{"compound": "hexagonal PrNdH2I4", "space_group": "P-6m2, #187", "method": "r²SCAN+rVV10", "valence-band separation E_v1 − E_v2 [eV]": 0.23}
{"compound": "monoclinic C5H6N2O4", "space_group": "C2/c, #15", "method": "r²SCAN+rVV10 shifted to the HSE06 gap", "refractive index along the b axis at 589 nm": 1.66, "principal refractive index at 589 nm (axis inclined 49° to c)": 1.71, "n (λ = 589 nm, E at 33° to a)": 1.84}